| compound | symmetry | case | theory | result |
|---|---|---|---|---|
| GeIr | #62 | - | optB88-vdW | mean density of states in a window of roughly ±0.2 eV centred on EF 0.535 states/eV per atom |
| Cr5Re2 | #139 | - | vdW-DF2 | mean density of states in a window of roughly ±0.2 eV centred on EF 1.021 states/eV per atom |
| Co2Ga3InY4 | #8 | [010] axis strained by +3%, remaining dimensions unchanged | r2SCAN | mean density of states in a window of roughly ±0.2 eV centred on EF 0.867 states/eV per atom |
| Ba2HfTaO6 | P4/mmm | -1% biaxial strain in the (110) plane | r2SCAN | mean density of states in a window of roughly ±0.2 eV centred on EF 0.239 states/eV per atom; strain energy Es 3.704 meV/atom; mean in-plane stress σ∥ (positive = tensile) -4.027 GPa |
| Mo2RuTi2 | #139 | under uniaxial strain of -1.2% in the [100] direction | PBEsol | mean density of states in a window of roughly ±0.2 eV centred on EF 0.479 states/eV per atom; strain energy Es 2.769 meV/atom; longitudinal stress in uniaxial tension (+) or compression (−) -4.586 GPa |
| Al3Ni2Pt | #156 | (10-10) in-plane biaxial strain of -1% | LDA | mean density of states in a window of roughly ±0.2 eV centred on EF 0.494 states/eV per atom |
| Mo3Ta5 | #123 | - | HSE06 | mean density of states in a window of roughly ±0.2 eV centred on EF 0.796 states/eV per atom |
| NiRu3W | #8 | - | PBEsol | mean density of states in a window of roughly ±0.2 eV centred on EF 0.823 states/eV per atom |
| As2Te5 | #12 | (100) in-plane biaxial strain of +2% | LDA | mean density of states in a window of roughly ±0.2 eV centred on EF 0.162 states/eV per atom |
| CuGaMg4 | #97 | (110) in-plane biaxial strain of +2.4% | r2SCAN | mean density of states in a window of roughly ±0.2 eV centred on EF 0.327 states/eV per atom; mean in-plane stress σ∥ (positive = tensile) 2.658 GPa |
| Lu3ORh | #167 | - | MS1 | mean density of states in a window of roughly ±0.2 eV centred on EF 0.851 states/eV per atom |
| As3Mn4P | #6 | under uniaxial strain of +1.2% in the [001] direction | PBEsol | mean density of states in a window of roughly ±0.2 eV centred on EF 0.548 states/eV per atom; spin polarization near EF -52.62 %; highest spin moment of any atom 1.654 μ_B; strain energy Es 1.286 meV/atom; longitudinal stress in uniaxial tension (+) or compression (−) 2.576 GPa |
| HfPdAs | P-62m | - | LDA | mean density of states in a window of roughly ±0.2 eV centred on EF 0.581 states/eV per atom |
| Ni2PdSi2 | #139 | - | v2-sregTM | mean density of states in a window of roughly ±0.2 eV centred on EF 0.612 states/eV per atom |
| C2Hf3Zr | #6 | under uniaxial strain of -2% in the [010] direction | WC | mean density of states in a window of roughly ±0.2 eV centred on EF 0.508 states/eV per atom |
| CoNi6Sb | P4/mmm | +0.5% biaxial strain in the (110) plane | GAM | mean density of states in a window of roughly ±0.2 eV centred on EF 1.289 states/eV per atom; spin polarization near EF -74.95 %; highest spin moment of any atom 2.060 μ_B |
| Ir2GaB2 | I4/mmm | - | PBEsol | mean density of states in a window of roughly ±0.2 eV centred on EF 0.423 states/eV per atom |
| Ta8Ge | I4/mmm | on the lattice of Ta8In | r²SCAN+SOC | mean density of states in a window of roughly ±0.2 eV centred on EF 0.928 states/eV per atom |
| Nb2Os | #164 | - | PBEsol | mean density of states in a window of roughly ±0.2 eV centred on EF 0.601 states/eV per atom; average vF 5.937 10⁵ m/s |
| Ag3Ba2NiSi2 | #156 | external pressure of 4 GPa | HSE06 | mean density of states in a window of roughly ±0.2 eV centred on EF 0.310 states/eV per atom |
| MoTaW4 | #12 | - | PBEsol | mean density of states in a window of roughly ±0.2 eV centred on EF 0.414 states/eV per atom |
| disilver selenide | #164 | - | WC | mean density of states in a window of roughly ±0.2 eV centred on EF 0.274 states/eV per atom; elastic stiffness c11 124.9 GPa; elastic stiffness c12 73.97 GPa; elastic stiffness c13 64.79 GPa; elastic stiffness c33 69.84 GPa |
| ZrTa5Si4 | P4/m | - | optPBE-vdW | mean density of states in a window of roughly ±0.2 eV centred on EF 0.526 states/eV per atom |
| MoRh5RuTa | #25 | - | r²SCAN-L | mean density of states in a window of roughly ±0.2 eV centred on EF 0.564 states/eV per atom |
| mercury(II) telluride | #194 | - | optPBE-vdW | mean density of states in a window of roughly ±0.2 eV centred on EF 0.605 states/eV per atom |
| Cu3Ag | Pmm2 | - | WC | mean density of states in a window of roughly ±0.2 eV centred on EF 0.311 states/eV per atom |
| Cu2TaW3 | #65 | under uniaxial strain of -3% in the [010] direction | MVS | mean density of states in a window of roughly ±0.2 eV centred on EF 0.642 states/eV per atom |
| FeIrNbNi | #47 | (001) in-plane biaxial strain of -4.5% | PBEsol+SOC | mean density of states in a window of roughly ±0.2 eV centred on EF 0.815 states/eV per atom; highest spin moment of any atom 1.152 μ_B; maximum absolute local orbital moment 0.057 μ_B |
| Ag4CoNi2Pt | #107 | - | HSE06 | mean density of states in a window of roughly ±0.2 eV centred on EF 0.315 states/eV per atom; spin polarization near EF -20.91 %; highest spin moment of any atom 2.510 μ_B |
| Al2In | #164 | (0001) in-plane biaxial strain of -2% | PBEsol | mean density of states in a window of roughly ±0.2 eV centred on EF 0.409 states/eV per atom; average vF 12.94 10⁵ m/s; mean in-plane stress σ∥ (positive = tensile) -3.148 GPa |
| Co3Ge3Pd2 | #156 | - | PBEsol | mean density of states in a window of roughly ±0.2 eV centred on EF 0.781 states/eV per atom; spin polarization near EF -12.07 %; highest spin moment of any atom 1.215 μ_B; MAE (positive for easy axis) 0.004 meV/atom; Ku 0.051 MJ/m³; atomic orbital magnetic moment (most magnetic element) 0.054 μ_B |
| CoFe3S6 | #148 | - | PBEsol | mean density of states in a window of roughly ±0.2 eV centred on EF 0.973 states/eV per atom; spin polarization near EF -47.42 %; highest spin moment of any atom 0.810 μ_B |